| formula | functional | interface energy [J/m^2] |
|---|---|---|
| film of RhSn2 on 3C-SiC(110) | DFT-r2SCAN | 1.90 |
| film of VCoSi on CdSe(0001) | DFT-r2SCAN | 1.58 |
| film of TiB2 on Si(111) | DFT-r2SCAN | 2.06 |
| film of Ta3Au on H-terminated diamond(110) | DFT-r2SCAN | 1.33 |
| film of YGa2 on 4H-SiC(0001) | DFT-r2SCAN | 1.71 |
| film of ZrNi2Si2 on GaSb(110) | DFT-r2SCAN | 1.10 |
| film of Zr3Si2 on Si(001), with Be segregated at the interface | DFT-r2SCAN | 0.86 |
| La2Sn5 on InP(001) | DFT-r2SCAN | -0.05 |
| film of ScCu on 4H-SiC(000-1) | DFT-r2SCAN | 1.23 |
| W5Si3 on H-terminated diamond(001) | DFT-r2SCAN | 2.26 |
| Lu3Si5 on Si(111), with segregated As | DFT-r2SCAN | 0.25 |
| V on BP(001) | DFT-r2SCAN | 0.57 |